Calculated properties

When GaAl2Zr6C3 [C2/m, no. 12] is calculated with AM05 (remark: doubtful: it includes the strain energy of another functional's geometry), the Zr2GaC–Zr2AlC mixing energy (R-3m endmembers as reference) is 3.844 meV per atom.